Computed values

Within PBEsol, substitutional Bi on the S site (BiS) in orthorhombic Sr2Fe3O3S2 in Pbam (substitution level 1/8) is found to have a density of states within about 0.4 eV of the Fermi level of 0.562 states/eV per atom, a spin polarisation near the Fermi level of -41.02 %, a net spin moment of the cell of 41.46 μB and a largest spin moment on one atom of 3.088 μB.